Simulation summary

| Compound | Symmetry | Case | Functional | Remark | Result |
|---|---|---|---|---|---|
| gas-phase dissociative electron attachment e⁻ + ZnCl2(OMe2) → ZnCl(OMe2) + Cl⁻ | - | - | r2SCAN-D4//ωB97X-D3(BJ) | not checked against measurements | 0 K thermochemical threshold energy 1.03 eV |
| the aqueous cleavage of the Y-O bond of YCl2(H2O)-OY(OH)2(H2O) (a cluster model of Y2O3) by acid hydrolysis with H3O⁺ | - | 3 further explicit waters, etchant at 1 mol/L, hydrolysis | ωB97M-V/C-PCM//B3LYP-D4 | this method missed its lab check; the metal has fewer neighbors than in many solids, so may react far more easily than its film; the metal may hold too few waters; ωB97M-V's barriers on metals are below measured ones; forms with a further bridge, which can be much lower, were left out | activation free energy at 25 °C (largest rise from the reactants or any earlier minimum) 81.5 kJ/mol; log10 k (Eyring, per bond, k in s⁻¹, 25 °C, 1 M etchant) -1.5 |
| SiI3OC(CH3)(CHC(CH3)(O)) adsorbed on Ru/Si-terminated CsCl-type RuSi(110) | - | - | rev-vdW-DF2 | this method missed its lab check; a lower, chelated state may have been missed | E_ads (negative if bound) -1.72 eV; ΔE_form against gas-phase CH₄, H₂O, SiH₄, HI and H₂ 1.19 eV |
| gaseous SiMe2⁺ | - | doublet, cation of: dimethylsilicon | ωB97X-D3(BJ) | - | distance between the central Si atom and a coordinating C atom 1.835 Å; C-Si-C bond angle 120 ° |
| amorphous In-Ga-Zn oxide (In:Ga:Zn = 1:2:1) | - | Ga atom (neighbours O at 1.88, 1.88, 1.92, 2.07 and 2.21 Å; nearest metal In at 3.17 Å; 2.52 Å from the defect) at interstitial H (charge 0; as H on metal; nearest metals Zn at 1.7 Å, Ga at 2.5 Å, Ga at 2.8 Å, Ga at 2.9 Å and In at 2.9 Å) | HSE06 on r2SCAN geometries | a learned potential made the glass; this method's Ga and In couplings were 30 to 70% too small in two measured radicals; the isotropic part lacks core polarization; this form is never the stable one in HSE06 | isotropic hyperfine parameter for ⁶⁹Ga -25.1 MHz; ⁶⁹Ga hyperfine tensor eigenvalue closest to zero -24.5 MHz; ⁶⁹Ga hyperfine coupling Ayy (intermediate-magnitude principal value) -25.2 MHz; largest-magnitude ⁶⁹Ga A-tensor principal component -25.6 MHz |
| α-quartz SiO2(0001) with 9.7 geminal silanols per nm² | - | 1.44 nm² cell | HSE06//r2SCAN+rVV10 | - | slab VBM vs. vacuum -9.29 eV; conduction band minimum of the slab relative to vacuum -1.64 eV |
| gas-phase reaction SiMe3Cl + HF → SiMe2FCl + CH4 | - | - | transition-state theory on ωB97M(2)//PBE0-D3(BJ) | not checked against measurements; the barrier from the reactants' complex may be much higher | log10 of the pseudo-first-order rate constant in s⁻¹ at 100 Pa of co-reactant and 200 °C -13.0; log10 of the pseudo-first-order rate constant in s⁻¹ at 100 Pa of co-reactant and 300 °C -10.3; log10 of the pseudo-first-order rate constant in s⁻¹ at 100 Pa of co-reactant and 400 °C -8.4 |
| C₂H₆(a) → 2 CH₃(a) over the Al/Ir-terminated IrAl(110) facet | - | - | RPBE//rev-vdW-DF2 | not checked against measurements | energy change of the surface reaction, each species adsorbed on its own 0.64 eV |
| interstitial Ge in amorphous Al₂O₃ | - | +3 charge state, Fermi level at the middle of the gap, averaged over supercells using the most stable site in each | HSE06 on r2SCAN geometries | not checked against measurements; a learned potential made the glass | insertion energy relative to an isolated Ge atom -1.17 eV |
| methylated silica glass (SiCOH) with equal numbers of methyl groups and Si atoms (simulation cell Si₂₂C₂₂O₃₃H₆₆) | - | reaction Si-O + H2 → Si-H + H-O of one molecule with one Si-O bond, site selected as typical, Si–O distance 1.63 Å, first shell of 3 O and 1 C for the attacked Si and 2 Si for the leaving O, Si–O–Si = 148° | rev-vdW-DF2 on r2SCAN+rVV10 geometries | barely checked against measurements; the glass is a bond-switching model; probably about 0.2 eV too low, to judge by coupled cluster on molecules | transition-state energy relative to the gas-phase molecule and pristine glass 2.60 eV; activation energy Ea from the lowest-energy pre-reaction state at the bond 2.56 eV |
| InNiLa | P6̄2m, hexagonal | geometry optimized at the r²SCAN level | HSE06 + Boltzmann transport with a constant mean free path | not checked against measurements | orbital contribution to the transverse MR ratio (3-axis avg., B·λ = 100 T·nm) 2.3 %; orbital contribution to the transverse MR ratio (3-axis avg., B·λ = 1000 T·nm) 64 %; orbital contribution to the longitudinal magnetoresistance at Bλ = 100 T nm, averaged over x, y and z 1.1 %; orbital contribution to the longitudinal magnetoresistance at Bλ = 1000 T nm, averaged over x, y and z 21 % |
| F loss from TiF₄* to form TiF₃* and F* on the Si-terminated (111) facet of C54-type TiSi₂ already bearing 17.6 Ti adatoms per nm² | - | supercell area of 1.36 nm² | harmonic transition-state theory on rev-vdW-DF2 | this method missed its lab check on clean surfaces' barriers; the saddle has no imaginary mode on a rigid slab; may be too fast, as any rise to the separated fragments isn't counted | log10 of the reaction probability per gas-surface collision at 300 °C 0.0 |
| AlN (aluminum nitride) | - | Cd incorporated on the Al sublattice, μ_tot(q = 0) = 1 μB, μ_tot(q = -1) = 0 μB | DD-r2SCAN | - | acceptor level (-1/0) above Ev 1.47 eV; acceptor level (-1/0) below Ec 5.17 eV |
| amorphous In-Ga-Zn oxide (In:Ga:Zn = 1:3:6) | - | O atom (bonded to 2 Ga and 2 Zn; 3.21 Å from the defect) at an O vacancy (charge +2; the missing O was bonded to 1 In and 2 Zn; nearest metals In at 2.3 Å, Zn at 2.6 Å, Zn at 2.9 Å, Zn at 2.9 Å and Zn at 3.1 Å) | r²SCAN | such values missed their lab check; a learned potential made the glass | ¹⁷O quadrupolar coupling constant C_Q -1.56 MHz; electric-field-gradient (EFG) asymmetry η 0.76 |
| aqueous-phase deprotonation reaction [Pd(C₆H₅N₃)(H₂O)₃]²⁺ → [Pd(C₆H₄N₃)(H₂O)₃]⁺ + H⁺ | - | ligand, in any protonation state: benzotriazole | PBE0-D3(BJ)/SMD//B3LYP-D4 with 12 explicit outer waters | the same calculation in ωB97M-V/SMD missed its lab check; the method's mean absolute error on like measurements is 2.2 log units | acid ionization constant (pK_a) at 25 °C 2.2 |
| zinc blende Si₀.₅Ge₀.₅ | - | Sn incorporated on the Ge sublattice adjacent to an interstitial H atom, an ordered alloy, charge -1, C3v symmetry, local vibrational mode: the highest of 4, mainly a stretch of Si-H | r²SCAN | the cell may be too small; rough, as the stretch pulls hard on its neighbours | wave number within the harmonic approximation 1468 cm^-1; harmonic frequency calculated in the 64-atom host supercell with one k-point 1541 cm^-1; harmonic wavenumber with deuterium substituted for the hydrogen atom of the defect 1049 cm^-1 |
| amorphous indium zinc oxide with an atomic In:Zn ratio of 1:1 | - | O atom (neighbours Zn at 1.87 Å (which has 4 O), Zn at 2.00 Å (4 O), In at 2.23 Å (5 O), In at 2.40 Å (6 O)), pristine, quenched model 1, 1 eV broadening, energies calibrated against the measured ZnO peak | r2SCAN with a full core hole | such values missed their lab check; a learned potential made the glass | E_onset (O K-edge, σ = 0.25 Mb) 531.79 eV; spectral centroid Ec of the oxygen K-edge absorption in the range 528 to 548 eV 538.52 eV; energy of the 1st of 5 peaks in the oxygen K-edge X-ray absorption spectrum 533.2 eV; O K-edge absorption peak energy (2nd of 5 peaks) 534.5 eV; photon energy at the 3rd of 5 O K-edge absorption maxima 536.9 eV; 4th peak energy in O K-XANES (of 5 peaks) 541.0 eV |
| gas-phase electron-impact dissociative ionization OCH₃ + e⁻ → O⁺ + CH₃ + 2e⁻ | - | parent molecule: methoxy radical | r2SCAN-D4//ωB97X-D3(BJ) | not checked against measurements | 0 K thermochemical threshold energy 17.58 eV |
| reaction Al(hfac)I2* → AlI2* + hfac* on Al-terminated θ-CuAl2(001) | - | hfac: hexafluoroacetylacetonate | RPBE//rev-vdW-DF2 | this method puts whole depositions too far uphill; an adsorbate has partly split; the surface itself rearranges | energy change of the surface reaction, each species adsorbed on its own -0.18 eV |
| CoSi₂ (cobalt disilicide) | - | B-steps, running along a close-packed direction with triangular microfacets, on the (111) surface, CaF₂ structure, non-reconstructed, from vicinal (221) with monolayer steps separated by 10.8 Å terraces, complete Si–Co–Si sandwich on top, step-edge termination with the third lowest PBEsol energy midway between the Si-rich and Co-rich limits, fewest neighbors on Co (4), 1 fewer Si per edge repeat than bulk and terraces account for | GGA-PBEsol | - | E_step(unrelaxed) − E_step(relaxed) per step period 113 meV; number of extra broken bonds per step period relative to the terraces (2.76 Å cutoff) 3.33; step-edge repeat length 3.76 Å; h_step 3.07 Å |
| TaBr3 adsorbed on N-terminated ε-TaN(10-11) | - | - | RPBE//rev-vdW-DF2 | the same calculation in rev-vdW-DF2 missed its lab check | E_ads (negative if bound) -4.13 eV; energy of formation from Ta(s), HBr(g) and H₂(g) -4.38 eV |
| single Pt atom on freestanding graphene containing a C monovacancy at 4% biaxial tension | - | relaxed adsorption geometry | r2SCAN+rVV10 | this method missed its lab check | perpendicular distance from the mid-plane of the sheet 0.96 Å |
| gas-phase dissociative electron attachment e⁻ + CpH → C5H5 (SMILES [C]1=CCC=C1) + H⁻ | - | parent molecule: cyclopentadiene | r2SCAN-D4//ωB97X-D3(BJ) | not checked against measurements | 0 K thermochemical threshold energy 4.03 eV |
| CH₄ adsorbed on the clean MgO(100) surface | - | molecular adsorbate, areal density 0.71 nm⁻² | ωB97M-V//r2SCAN+rVV10 | - | adsorption energy E_ads (negative = exothermic) -0.18 eV |
| amorphous phase of InGaZnO₄ (3 K/ps quench) | - | Zn atom (neighbours O at 1.95, 2.00, 2.02 and 2.12 Å; nearest metal Zn at 2.80 Å; 1.88 Å from the defect) at an O vacancy (charge +1; the missing O was bonded to 1 In, 1 Ga and 2 Zn; nearest metals Ga at 1.8 Å, Zn at 1.9 Å, In at 2.5 Å, Zn at 2.8 Å and Ga at 3.6 Å) | r²SCAN | not checked against measurements; a learned potential made the glass; it may ionize in a larger cell; the isotropic part lacks core polarization; this form is never the stable one in HSE06 | ⁶⁷Zn Fermi contact coupling constant 42.4 MHz; smallest-magnitude principal value of the ⁶⁷Zn hyperfine tensor 38.2 MHz; intermediate-magnitude ⁶⁷Zn A-tensor principal component 41.5 MHz; principal ⁶⁷Zn hyperfine coupling constant of largest magnitude 47.4 MHz |
| hydroxylated monoclinic ZrO2(-111), with 4.5 bridging OH per nm² | - | reaction [C4H9O]* + Ru(tmm)(CO)3 → [C4H9O]Ru(tmm)(CO)2* + CO (Ru(tmm)(CO)3 = tricarbonyl(trimethylenemethane)ruthenium) at a full inhibitor layer of butanal (bound by butanal + H* → C4H9O*; 3.0 per nm²), 1.33 nm² cell, gas at 10 Pa | transition-state theory on r2SCAN+rVV10 | not checked against measurements; an unconfirmed saddle; the separated products may be too high; with estimated vibrations | base-10 logarithm of the per-site net rate in s⁻¹ at 150 °C, assuming no competing reactions -18.8; base-10 logarithm of the per-site net rate in s⁻¹ at 250 °C, assuming no competing reactions -15.3; base-10 logarithm of the per-site net rate in s⁻¹ at 350 °C, assuming no competing reactions -12.9 |
| CH₃CH₂CH₂CH₂ adsorbate on γ-phase TiAl(110) with Al termination | - | - | rev-vdW-DF2 | - | total net Bader charge summed over the adsorbate atoms -0.76 e; Δφ on adsorption at 1.37 nm² per adsorbate 0.05 eV; highest harmonic vibrational frequency of the adsorbate 2996 cm^-1 |
| an isolated pair of neutral Mo and Sn atoms | - | lowest electronic state found, head-on collision, by centre-of-mass energy | scalar-relativistic CCSD(T) | not checked against measurements | closest-approach distance at 1 eV 2.072 Å; closest-approach distance at 3 eV 1.952 Å; closest-approach distance at 10 eV 1.750 Å; closest-approach distance at 100 eV 1.213 Å; closest-approach distance at 300 eV 0.946 Å; closest-approach distance at 1000 eV 0.703 Å |
| MoTaN | P4/nmm, tetragonal | - | r²SCAN | not checked against measurements; the lattice has imaginary phonons at 295 K in one or more functionals | N s contribution to the projected density of states at the Fermi level 1 %; N p contribution to the projected density of states at the Fermi level 7 % |
| gas-phase dissociative electron attachment e⁻ + SiF4(PMe3) → SiF3(PMe3)⁻ (as loosely held pieces) + F | - | - | PBE0-D3(BJ)//ωB97X-D3(BJ) | not checked against measurements | 0 K thermochemical threshold energy 4.40 eV |
| amorphous In-Ga-Zn oxide (In:Ga:Zn = 2:2:1) | - | Ga atom (bonded to 4 O; 3.27 Å from the defect) at interstitial H (charge +1; as a hydroxyl; nearest metals Ga at 2.4 Å, In at 2.6 Å, In at 2.7 Å, In at 3.0 Å and Ga at 3.3 Å) | r²SCAN | not checked against measurements; a learned potential made the glass; includes a lasting rearrangement of the glass; without the cell's charged background, about 0.2 eV higher per unit of positive charge; with the core hole its sign may differ | initial-state Ga 1s core-level binding energy shift relative to the Ga average in the defect-free film 0.00 eV; ΔEB(Ga 1s, initial state) with respect to the same site in the defect-free cell -0.08 eV |
| gas-phase dissociative ionization e⁻ + GeMe2(CF3) → GeMe(CF3) + CH3⁺ + 2 e⁻ | - | - | r2SCAN-D4//ωB97X-D3(BJ) | not checked against measurements | 0 K thermochemical threshold energy 12.22 eV |